Calculated properties

1. MoW6Al (C2/m): HSE06 hybrid DFT density of states within about 0.4 eV of the Fermi level 0.409 states/eV per atom
2. Sr5SnSe6 (C2/m): SevenNet-0 (machine-learned potential) shear modulus (Hill average) 20.30 GPa, Young's modulus (Hill average) 52.22 GPa, Poisson's ratio (Hill average) 0.286, longitudinal speed of sound in a polycrystal 3.834 km/s, transverse speed of sound in a polycrystal 2.099 km/s, elastic Debye temperature 221.9 K
3. CaMn2NAs (Cmcm), neutral Mn antisite on the As site, 30-site supercell: DFT (PBEsol) (remark: doubtful: the moment doesn't fit the electron count, so bands are partly filled on this k-mesh) net spin moment of the cell 1.673 μB, largest spin moment on one atom 1.848 μB
4. VTaCSe2 (P3m1), free-standing 2D crystal, 1-layer slab: r2SCAN+D3(BJ) cleavage energy 0.54 J/m2
5. YSc4Pd5 (P4/mmm): DFT (PBEsol) density of states within about 0.2 eV of the Fermi level 0.609 states/eV per atom
6. BaIrNiSi2 (I-4m2), Ru substituting for Ir, 1 out of 5: PET-OMat-S (machine-learned potential) substitution energy 0.36 eV
7. Nb8Pt (I4/mmm): SevenNet-l3i5 (machine-learned potential) shear modulus (Hill average) 17.17 GPa, Young's modulus (Hill average) 49.98 GPa, elastic constant C11 235.4 GPa, elastic constant C12 161.5 GPa, elastic constant C13 161.3 GPa, elastic constant C33 240.6 GPa
8. Cd5Zn3S6Te2 (R3m), neutral Te vacancy (site 1 of 2), 48-atom cell: DFT (PBEsol) (remark: doubtful) net spin moment of the cell 0.209 μB, largest spin moment on one atom 0.048 μB
9. Si2Se (Cmcm), free-standing 2D crystal, 1-layer slab: r2SCAN+rVV10 mean distance to the nearest neighbour 2.313 Å, height between the outermost atoms 6.998 Å, lattice constant a 3.596 Å, lattice constant b 3.909 Å
10. BaMgAuZn (R3m): r2SCAN meta-GGA formation energy -0.46 eV/atom
11. Nb2MnPd (P4/mmm), Cu substituting for Pd, 1 out of 8: HSE06 hybrid DFT substitution energy 1.26 eV
12. ScZnSn (Pnma), neutral Sn vacancy, pure-element reservoirs, 24-atom supercell: DFT-LDA (remark: doubtful: it includes the strain energy of another functional's geometry) formation energy 1.79 eV